## (100)-oriented AlB<sub>2</sub>P<sub>2</sub>As surface (space group I-4m2), 3.4 Å film
r2SCAN results
electron affinity: 3.76 eV

## (010)-oriented ordered InP<sub>0.4</sub>As<sub>0.4</sub>Sb<sub>0.2</sub> surface (space group Cm), 6.5 Å film
HISS results
electron affinity: 4.32 eV

## RbIn<sub>4</sub>I<sub>5</sub>, slab model of the (100) surface, about 11 Å thick ({310} on the underlying cubic axes), with Tl for the outermost In
mTASK results
remark: doubtful: the run may have ended in a false, metastable or unconverged electronic or spin state
electron affinity: 0.95 eV

## (001)-oriented scheelite ScVO<sub>4</sub> surface, 13.2 Å film
vdW-DF-cx results
electron affinity: 5.38 eV